formula; symmetry; method; cohesive energy [eV/atom]; experimental value
KBiSSe; R3m; AFQMC; 3.176; -
SrMg2P2; P-3m1; AFQMC; 3.513; -
ordered KBaAs₀.₅P₀.₅; P4̄m2; AFQMC; 2.849; -
CaTlSCl; R3m; AFQMC; 3.926; -
AlB2P2Sb; P3m1; AFQMC; 4.344; -
NaBeP; P6₃/mmc; AFQMC; 3.281; -
LiH; R3m; AFQMC; 2.428; LiH (Fm-3m): cohesive energy = 467.56 kJ/mol (298 K)
Be₂Si₂N₃Sb; C2; AFQMC; 4.883; -